Q: What does PBEsol give for monoclinic LuYTl2Te3S (#6) (remark: without LO-TO splitting)?
A: The highest optical phonon frequency at Γ is 225 cm⁻¹.

Task: estimate the SevenNet-l3i5 (machine-learned potential) result for Al2InGa (P4/mmm).
Answer: volume 19.6 Å³ per atom

Q: What does HSE06 give for rhombohedral Li3MoO3F3 (#146) ((0001) biaxial strain, ε = +2%)?
A: The calculated energy band gap is 5.60 eV.

Q: What does MACE-MPA-0 (machine-learned potential) give for tetragonal NbPd4 (#87)?
A: The volume is 15.8 Å³ per atom.

Q: What does HSE06 give for monoclinic Li2Tl2STe3 (#5)?
A: The cell parameter a is 13.86 angstrom, the b-axis lattice constant is 6.389 angstrom, the c-axis length is 6.231 angstrom, the ρ is 5.584 g/cm3, the average distance from each atom to its closest neighbor is 2.594 angstrom and the conventional unit-cell parameter β is 115.5 degrees.

Task: estimate the HSE06 result for hexagonal SrAg3AlGa (#194).
Answer: bulk modulus B 62 GPa

Q: What does r²SCAN give for D022 NbAl3 (#139)?
A: The N(E) within ~0.4 eV of E_F is 0.160 states/eV per atom and the Γ-point frequency of the computational cell's topmost phonon branch is 385.1 cm⁻¹.

Q: What does PBEsol give for monoclinic K3Rh3TeSe5 (#8) (remark: doubtful)?
A: The conduction-band effective mass is 0.27 mₑ.

Q: What does AM05 give for tetragonal Ir2PdGa3 (#123)?
A: The N(E) within ~0.4 eV of E_F is 0.266 states/eV per atom.

Task: estimate the r²SCAN result for tetragonal YNi2GeP (#107) (using the YRu2GeP cell parameters).
Answer: phonon-limited basal-plane resistivity at 300 K 31.14 μΩ-cm, ρ_c (phonon-limited, 300 K) 15.58 μΩ-cm, total EPC strength λ 0.449 and electron mean free path (EMFP) at 300 K 5.885 nm

Q: What does HSE06 give for monoclinic LiY2RuO6 (#14) (remark: not the ground state)?
A: The calculated energy band gap is 2.31 eV.

Task: estimate the PBEsol result for trigonal In3NAs2 (#156) (+1.5% uniaxial deformation along [0001]).
Answer: volume 23.7 Å³ per atom

Q: What does PBEsol give for tetragonal Cs2Li4Br5Cl (#121) (remark: doubtful)?
A: The hole effective mass (harmonic mean over directions) is 1.588 mₑ.

Task: estimate the optB88-vdW result for tetragonal Ca2AgIn (#123) (remark: doubtful).
Answer: Fermi-surface average of v_F 5.294 10⁵ m/s

Q: What does LDA give for trigonal Ga5Al3N7Sb (#156)?
A: The N(E) within ~0.4 eV of E_F is 0.077 states/eV per atom.

Task: estimate the r2SCAN0 result for triclinic NaHgBiBr3Cl3 (#1).
Answer: calculated minimum direct band gap 5.149 eV

Task: estimate the PBEsol result for trigonal MgHg2Zn3S6 (#156).
Answer: hole effective mass (harmonic mean over directions) 0.392 mₑ, Hill-averaged shear modulus G_H 22.33 GPa, VRH Young's modulus 60.22 GPa, C11 93.94 GPa and C12 51.35 GPa

Task: estimate the MACE-MPA-0 (machine-learned potential) result for MgTiTa (P4/nmm).
Answer: volume 19.6 Å³ per atom

Q: What does r²SCAN give for orthorhombic In4NPAs2 (#38)?
A: The ρ is 5.618 g/cm3, the average distance from each atom to its closest neighbor is 2.396 angstrom, the cell parameter a is 4.078 angstrom, the b-axis lattice constant is 8.190 angstrom, the c-axis length is 11.58 angstrom and the mean first-shell distance at the In site is 2.411 angstrom.

Q: What does LDA give for cubic VRu3B (#221)?
A: The volume is 12.3 Å³ per atom.

Task: estimate the MACE-MPA-0 (machine-learned potential) result for ZrTi2CuCd2 (I4/mmm).
Answer: C44 61.60 GPa, ν_VRH 0.341, polycrystalline longitudinal sound velocity 4.368 km s⁻¹, polycrystalline transverse sound velocity 2.144 km s⁻¹ and elastic-constant Debye temperature T_D 271.9 K

Q: What does HSE06 give for monoclinic SbSO3F (#11)?
A: The lowest q = 0 optical phonon frequency ν_opt (minus sign if imaginary) is 16.96 cm⁻¹.

Task: estimate the PBEsol result for tetragonal BaTiN2 (#122).
Answer: bulk modulus B 102 GPa

Task: estimate the rVV10 result for rhombohedral InSb3Se4Te2 (#160).
Answer: enthalpy of formation -0.23 eV atom⁻¹